Crystal, Space group, Method, Θ_D (elastic) [K]
tetragonal AsHf2, "I4/mmm, no. 139", DFT (PBEsol), 278.8
SrCaSc4O8, F-43m, MACE-MPA-0+D3(BJ) (machine-learned potential), 457.0
RbKAuP, P21/m, DFT (PBEsol), 153.6
tetragonal AlHfZr2, "I4/mmm, no. 139", DFT (PBEsol), 319.8
rhombohedral As2CaO6Pd, "R3, no. 146", r2SCAN meta-GGA, 336.4
cubic GeIrW, "F-43m, no. 216", DFT (PBEsol), 257.4
In2AlGaSe4, C2, DFT (PBEsol), 127.9
tetragonal AlMgZr2, "P4/mmm, no. 123", DFT (PBEsol), 365.2
Sc3In2YN6, P2/m, DFT (PBEsol), 633.0
monoclinic BiLaO2Se, "P2_1/m, no. 11", DFT (PBEsol), 200.6
monoclinic Na3O6ScY2, "C2/m, no. 12", DFT (PBEsol), 535.6
tetragonal AlCuNi2, "P4/mmm, no. 123", DFT (PBEsol), 508.5
trigonal Au3RbTe2, "P-3m1, no. 164", HSE06 hybrid DFT, 70.72
tetragonal CsLiSe2Zn, "I-4m2, no. 119", DFT (PBEsol), 226.9
monoclinic Ca4PdPt, "C2/m, no. 12", DFT (PBEsol), 137.7
rhombohedral F3O4SbSn3, "R3, no. 146", DFT (PBEsol), 147.1
tetragonal IrRhTaZn, "I-4m2, no. 119", HSE06 hybrid DFT, 364.2
trigonal AgCl6SnTl, "P312, no. 149", optB88-vdW, 112.0
Li2SrTiO4, I-42m, PBEsol+D3(BJ), 493.6
tetragonal AgAl2CuS4, "I-42m, no. 121", DFT (PBEsol), 332.4
α-ruthenium tetraphosphide, -, DFT (PBEsol), 624.1
NbPt, P4/mmm, HSE06 hybrid DFT, 395.8
rhombohedral InO3Sc, "R32, no. 155", DFT (PBEsol), 509.3
monoclinic Ca2Mg3Pd2, "C2/m, no. 12", DFT (PBEsol), 290.3